{"formula": "InAuZr", "sg": "P-62m", "xc": "r2SCAN", "lattice constant a [Å]": 7.199, "lattice constant c [Å]": 4.141, "density [g/cm³]": 10.80, "mean distance to the nearest neighbour [Å]": 2.800, "shortest distance between two atoms [Å]": 2.709}
{"formula": "PtY2", "sg": "Pnma", "case": "substitutional silver on the platinum site (AgPt), 1 out of 8", "xc": "r2SCAN", "density of states within about 0.4 eV of the Fermi level [states/eV per atom]": 0.901}
{"formula": "Sn2AgPd9", "sg": "P4/mmm", "case": "neutral carbon in an interstitial position (C_i), 24-atom simulation cell", "xc": "LDA", "density of states within about 0.4 eV of the Fermi level [states/eV per atom]": 0.546}
{"formula": "Pd3V2S8", "case": "P substituting for S (3-fold site) in a sheet, 3.12% P", "xc": "PBEsol", "remark": "doubtful: the cells may differ in a second way, such as a distortion that only some of them made, so their differences needn't come from the stated change", "net spin moment of the cell [μB]": 1}
{"formula": "GaPt2Y2", "sg": "P4/mbm", "xc": "TM", "remark": "doubtful: it includes the strain energy of another functional's geometry", "formation energy [eV/atom]": -0.94}
{"formula": "AlZnPd4Zr2", "sg": "P-3m1", "xc": "AM05", "density of states within about 0.4 eV of the Fermi level [states/eV per atom]": 0.589}
{"formula": "Pd3NiSiGe3", "sg": "Pm", "xc": "PET-OMat-S (machine-learned potential)", "transverse speed of sound in a polycrystal [km/s]": 2.340, "elastic Debye temperature [K]": 313.7}
{"formula": "Ru5ZrSc4", "sg": "P4/mmm", "case": "(110) face, 6.8 Å thick", "xc": "LDA", "remark": "doubtful: it includes the strain energy of another functional's geometry", "surface energy [J/m2]": 2.49}
{"formula": "Al5Ni2Rh2Ir", "sg": "P4/mmm", "xc": "PBEsol", "lowest optical phonon at the zone centre (negative if imaginary) [cm⁻¹]": 71.91}
{"formula": "delafossite CuYO2", "sg": "R-3m", "xc": "r²SCAN+rVV10", "calculated widest gap near the Fermi level [eV]": 2.885, "calculated gap between filled and empty levels [eV]": 2.885, "observed": "CuYO2 (phase not stated): optical gap 3.5 eV"}
{"formula": "karrooite (MgTi2O5)", "sg": "Cmcm", "case": "Pb substituting for Ti, 1 in 12", "xc": "HSE06", "calculated widest gap near the Fermi level [eV]": 4.328, "calculated gap between filled and empty levels [eV]": 4.328, "observed": "undoped MgTi2O5 (pseudobrookite, Cmcm): band gap 3.4 eV"}
{"formula": "RuCoW8Ta10", "sg": "I4/mmm", "xc": "r2SCAN", "density [g/cm³]": 17.36, "mean distance to the nearest neighbour [Å]": 2.768, "lattice constant a [Å]": 4.534, "lattice constant c [Å]": 32.02, "mean distance from Ru to its 8 nearest neighbours [Å]": 2.742, "mean distance from Co to its 8 nearest neighbours [Å]": 2.742}